DFT results

Calculations on AlFrCl4 (space group Pnma, No. 62) with r2SCAN+rVV10 yield an electrons per atom (filled shells, Al 3p) of 1.5, an electrons per atom (filled shells, Cl 3p) of 5.5 and a band centre from the valence band top (filled shells, Cl 3p) of -1.10 eV. With r2SCAN meta-GGA, we obtain for Ti4Co3Cu (space group Pmmm) an electrons per atom (filled shells, Ti 3d) of 3.0, a band centre from the Fermi level (filled shells, Ti 3d) of -2.20 eV, an electrons per atom (filled shells, Co 3d) of 7.8, a band centre from the Fermi level (filled shells, Co 3d) of -2.67 eV, an electrons per atom (filled shells, Cu 3d) of 9.6 and a band centre from the Fermi level (filled shells, Cu 3d) of -3.66 eV. Calculations on CaAg2SnF8 (space group P2/m) with r2SCAN meta-GGA yield an electrons per atom (filled shells, F 2p) of 5.7 and a band centre from the valence band top (filled shells, F 2p) of -4.36 eV. With r2SCAN+rVV10, we obtain for Y2LaSb3 (space group P-3m1, No. 164) an electrons per atom (filled shells, La 5d) of 2.0, an electrons per atom (filled shells, La 4f) of 0.2, a band centre from the Fermi level (filled shells, La 4f) of -1.38 eV, an electrons per atom (filled shells, Y 4d) of 1.9, an electrons per atom (filled shells, Sb 5s) of 1.5 and a band centre from the Fermi level (filled shells, Sb 5s) of -8.87 eV. Calculations on SnBaTe2F (space group P4/nmm, No. 129) with r2SCAN+rVV10 yield an electrons per atom (filled shells, Ba 5p) of 6.0, a band centre from the Fermi level (filled shells, Ba 5p) of -12.36 eV, an electrons per atom (filled shells, Sn 5s) of 1.7, a band centre from the Fermi level (filled shells, Sn 5s) of -6.72 eV, an electrons per atom (filled shells, Sn 5p) of 2.0 and a band centre from the Fermi level (filled shells, Sn 5p) of -3.83 eV. Calculations on PtPd4FeP (space group P4/mmm, No. 123) with r2SCAN meta-GGA yield an electrons per atom (filled shells, Fe 3d) of 6.3, a band centre from the Fermi level (filled shells, Fe 3d) of -4.12 eV, an electrons per atom (filled shells, Pd 4d) of 9.2, a band centre from the Fermi level (filled shells, Pd 4d) of -3.43 eV, an electrons per atom (filled shells, Pt 5d) of 9.1 and a band centre from the Fermi level (filled shells, Pt 5d) of -3.17 eV. Calculations on ScAcO3 (space group Imma, No. 74) with r2SCAN meta-GGA yield an electrons per atom (filled shells, O 2p) of 4.8 and a band centre from the valence band top (filled shells, O 2p) of -1.62 eV. Calculations on PtIrRuNi (space group P4mm, No. 99) with r2SCAN meta-GGA yield an electrons per atom (filled shells, Ni 3d) of 8.8, a band centre from the Fermi level (filled shells, Ni 3d) of -1.96 eV, an electrons per atom (filled shells, Ru 4d) of 7.2, a band centre from the Fermi level (filled shells, Ru 4d) of -3.34 eV, an electrons per atom (filled shells, Ir 5d) of 7.8 and a band centre from the Fermi level (filled shells, Ir 5d) of -3.91 eV. Calculations on InRh8La3 (space group R3m, No. 160) with r2SCAN meta-GGA yield an electrons per atom (filled shells, La 5d) of 2.2, a band centre from the Fermi level (filled shells, La 5d) of -2.53 eV, an electrons per atom (filled shells, La 4f) of 0.2, a band centre from the Fermi level (filled shells, La 4f) of -1.72 eV, an electrons per atom (filled shells, Rh 4d) of 8.3 and a band centre from the Fermi level (filled shells, Rh 4d) of -2.25 eV. Calculations on ScFe6Ge4 (space group R-3m) with r2SCAN meta-GGA yield an electrons per atom (filled shells, Sc 3d) of 2.1, a band centre from the Fermi level (filled shells, Sc 3d) of -2.47 eV, an electrons per atom (filled shells, Fe 3d) of 6.8, a band centre from the Fermi level (filled shells, Fe 3d) of -2.98 eV, an electrons per atom (filled shells, Ge 4s) of 1.5 and a band centre from the Fermi level (filled shells, Ge 4s) of -9.65 eV. With r2SCAN+rVV10, we obtain for C6H4ClNO3 (space group P21/c, No. 14) an electrons per atom (filled shells, N 2p) of 3.6, a band centre from the valence band top (filled shells, N 2p) of -6.61 eV, an electrons per atom (filled shells, Cl 3p) of 5.0 and a band centre from the valence band top (filled shells, Cl 3p) of -3.28 eV. Calculations on Sc7C5 (space group C2/m, No. 12) with r2SCAN meta-GGA yield an electrons per atom (filled shells, Sc 3d) of 1.7, an electrons per atom (filled shells, C 2p) of 3.5 and a band centre from the Fermi level (filled shells, C 2p) of -2.36 eV. With r2SCAN+rVV10, we obtain for C16H15NOS (space group Cc, No. 9) an electrons per atom (filled shells, C 2p) of 2.8, a band centre from the valence band top (filled shells, C 2p) of -4.81 eV, an electrons per atom (filled shells, H 1s) of 0.7, a band centre from the valence band top (filled shells, H 1s) of -5.58 eV, an electrons per atom (filled shells, O 2p) of 4.7 and a band centre from the valence band top (filled shells, O 2p) of -2.96 eV. With r2SCAN meta-GGA, we obtain for Sn6Fe6Y (space group Immm, No. 71) an electrons per atom (filled shells, Sn 5p) of 2.9 and a band centre from the Fermi level (filled shells, Sn 5p) of -3.82 eV. Calculations on Pa2H2SeS (space group P-3m1, No. 164) with r2SCAN meta-GGA yield an electrons per atom (filled shells, Pa 6d) of 2.5, an electrons per atom (filled shells, Pa 5f) of 2.0, a band centre from the Fermi level (filled shells, Pa 5f) of -0.98 eV, an electrons per atom (filled shells, H 1s) of 1.0, a band centre from the Fermi level (filled shells, H 1s) of -5.10 eV and an electrons per atom (filled shells, Se 4p) of 4.3. Calculations on AgH2I3 (space group P-1, No. 2) with r2SCAN+rVV10 yield an electrons per atom (filled shells, Ag 4d) of 9.9, a band centre from the valence band top (filled shells, Ag 4d) of -2.79 eV, an electrons per atom (filled shells, H 1s) of 0.7, a band centre from the valence band top (filled shells, H 1s) of -5.04 eV, an electrons per atom (filled shells, I 5p) of 5.2 and a band centre from the valence band top (filled shells, I 5p) of -1.91 eV.